Crystal & System & Functional & Remark & Result \\
\hline
InGaZnO₄ in the amorphous phase & Zn atom (bonded to 4 O at 1.95 to 2.04 Å), defect-free, quenched sample 6 & HSE06 on r²SCAN geometries & such values missed their lab check; a learned potential made the glass; the sign means little, as η is near 1 & QCC C_Q for Zn-67 -20.4 MHz \\
amorphous In-Ga-Zn-O (In:Ga:Zn = 1:3:6) & Zn atom (bonded to 4 O; to 6 O without the defect; 3.92 Å from the defect) at an O vacancy (charge 0; the missing O was bonded to 1 Ga and 3 Zn; nearest metals Zn at 1.5 Å, Zn at 1.6 Å, Zn at 1.9 Å, Ga at 2.6 Å and Zn at 3.1 Å) & LAK on r²SCAN geometries & such values missed their lab check; a learned potential made the glass; includes a lasting rearrangement of the glass & QCC C_Q for Zn-67 23.5 MHz \\
amorphous gallium zinc oxide with an atomic Ga:Zn ratio of 1:5 & Zn atom (bonded to 4 O; to 3 O without the defect; 2.52 Å from the defect) at interstitial H (charge -1; as a hydroxyl; nearest metals Zn at 2.3 Å, Zn at 2.4 Å, Ga at 2.5 Å, Zn at 2.5 Å and Zn at 2.6 Å) & LAK on r²SCAN geometries & such values missed their lab check; a learned potential made the glass; it may ionize in a larger cell; metals trap two of the electrons, and in HSE06 such forms are almost never as stable as charge +1; includes a lasting rearrangement of the glass; the sign means little, as η is near 1 & QCC C_Q for Zn-67 28.6 MHz \\
amorphous In-Ga-Zn-O (In:Ga:Zn = 5:1:6) & Zn atom (bonded to 4 O at 1.95 to 2.06 Å), defect-free, quenched sample 3 & HSE06 on r²SCAN geometries & such values missed their lab check; a learned potential made the glass & QCC C_Q for Zn-67 -19.9 MHz \\
amorphous In-Ga-Zn-O (In:Ga:Zn = 1:1:4) & Zn atom (bonded to 4 O; 3.94 Å from the defect) at an O vacancy holding one H (charge -1; as H on metal; the missing O was bonded to 1 In, 1 Ga and 1 Zn; nearest metals Ga at 2.0 Å, In at 2.1 Å, Zn at 2.4 Å, In at 3.2 Å and Zn at 3.5 Å) & LAK on r²SCAN geometries & such values missed their lab check; a learned potential made the glass; it may ionize in a larger cell; metals trap two of the electrons, and in HSE06 such forms are almost never as stable as charge +1; the sign means little, as η is near 1 & QCC C_Q for Zn-67 -14.7 MHz \\
amorphous In-Zn oxide (In:Zn = 1:3) & Zn atom (bonded to 4 O; to 5 O without the defect; 2.94 Å from the defect) at interstitial H (charge -1; as a hydroxyl; nearest metals In at 2.4 Å, Zn at 2.5 Å, Zn at 2.6 Å, Zn at 2.8 Å and Zn at 2.9 Å) & r²SCAN & such values missed their lab check; a learned potential made the glass; it may ionize in a larger cell; metals trap two of the electrons, and in HSE06 such forms are almost never as stable as charge +1; includes a lasting rearrangement of the glass & QCC C_Q for Zn-67 -18.8 MHz; EFG asymmetry parameter η 0.28 \\